First-principles data

Formula  Space group  Method  Formation enthalpy [eV per atom]
cubic Mo3SiC4  P-43m  TPSS  0.46